DFT results

According to DFT (r2SCAN), cubic YGe3N5 (P213, cubic) has a density ρ of 5.61 g/cm3, an E_compound − E_competing phases of 141 meV/atom and an atomisation energy per atom of 4.83 eV atom⁻¹.

According to DFT (r2SCAN), HfZr2N4 (Pnma) has a density ρ of 8.05 g/cm3, an E_compound − E_competing phases of -7 meV/atom and an atomisation energy per atom of 7.11 eV atom⁻¹.

According to DFT (r2SCAN), LaYC2 (Pmn21) has a density ρ of 4.98 g/cm3, an E_compound − E_competing phases of 55 meV/atom, an atomisation energy per atom of 6.15 eV atom⁻¹ and a N(E_F) of 0.63 per eV per atom.

At the DFT (r2SCAN) level, MgNi15Ge4 (P4/mmm) shows a density ρ of 8.89 g/cm3, an E_compound − E_competing phases of 23 meV/atom, an atomisation energy per atom of 4.55 eV atom⁻¹ and a N(E_F) of 0.55 per eV per atom.

At the r2SCAN+rVV10 level, Pb5O4 (C2/m) shows a density ρ of 9.63 g/cm3, an E_compound − E_competing phases of 155 meV/atom, an atomisation energy per atom of 3.97 eV atom⁻¹ and a N(E_F) of 0.12 per eV per atom.

According to rev-vdW-DF2, MgFe3Cu2Al4 (P4/mmm) has a density ρ of 5.61 g/cm3, an E_compound − E_competing phases of 13 meV/atom and a N(E_F) of 0.63 per eV per atom.

At the DFT (r2SCAN) level, cubic chromium titanium nitride (CrTi2N4) (Fd-3m, cubic) shows a density ρ of 4.63 g/cm3, an E_compound − E_competing phases of 254 meV/atom, an atomisation energy per atom of 5.70 eV atom⁻¹ and a N(E_F) of 0.28 per eV per atom.

At the DFT (r2SCAN) level, InMoO3 (Cm) shows a density ρ of 5.63 g/cm3, an E_compound − E_competing phases of 90 meV/atom, an atomisation energy per atom of 5.11 eV atom⁻¹ and a N(E_F) of 0.07 per eV per atom.

At the DFT (r2SCAN) level, orthorhombic barium iridium oxide (Ba3IrO5) (Immm, orthorhombic) shows a density ρ of 7.57 g/cm3, an E_compound − E_competing phases of 18 meV/atom and an atomisation energy per atom of 5.32 eV atom⁻¹.

In the lab, B2S3 (amorphous, vitreous) shows a density of 1.55 g/cm³. In the lab, B2S3 (phase not stated) shows a cohesive energy of 4.4 eV per atom (heats of formation). At the DFT (r2SCAN) level, monoclinic B2S3 (C2, monoclinic) shows a density ρ of 0.95 g/cm3, an E_compound − E_competing phases of 36 meV/atom and an atomisation energy per atom of 4.71 eV atom⁻¹.

According to DFT (r2SCAN), trigonal titanium vanadium sulfide (TiV3S4) (P-3m1, trigonal) has a density ρ of 4.32 g/cm3, an E_compound − E_competing phases of 43 meV/atom and an atomisation energy per atom of 5.17 eV atom⁻¹.

Measurements on TiNiGe (NiTiSi type, Pnma) find a density of 7.11 g/cm³ (293 K, X-ray density, X-ray diffraction). According to DFT (r2SCAN), hexagonal titanium nickel germanide (TiNiGe) (P63mc, hexagonal) has a density ρ of 7.08 g/cm3, an atomisation energy per atom of 5.11 eV atom⁻¹ and a N(E_F) of 0.231 per eV per atom.